DFT results

crystal & space group & method & remark & result \\
\hline
LuLaSe₃(100) surface & #11 & r²SCAN+rVV10 & - & surface energy γ 0.92 J/m² \\
La₃Te₃S(01-12) surface & #161 & r²SCAN+rVV10 & - & surface energy γ 0.67 J/m² \\
Al₄Ti₂C₅(0001) surface & #166 & DFT-r2SCAN & - & surface energy γ 1.12 J/m² \\
palladium(II) selenide(110) surface & #131 & DFT-r2SCAN & on (110), nearest to Pd & E_ads(dissociated CH₄, adjacent fragments, r2SCAN) 1.24 eV \\